Computed values

crystal  space group  functional  remark  σ/τ at zero doping and T = 300 K [×10¹⁸ per Ω m s]  σ/τ at zero doping and T = 600 K [×10¹⁸ per Ω m s]  σ/τ at zero doping and T = 900 K [×10¹⁸ per Ω m s]
cobalt phosphoselenide  P2₁/c  r2SCAN+SOC  The undoped crystal's own electrons and holes change the coefficient by 10 μV/K or more up to 10¹⁹ per cm³ at 600 K and up to 10²⁰ at 900 K, and the second set's often at heavier doping and lower temperature too. Those values hang on the gap, and on giving electrons and holes the same relaxation time. r2SCAN usually makes a gap too narrow. HSE06 gives these bands a gap of 0.92 eV  0.012  0.51  2.3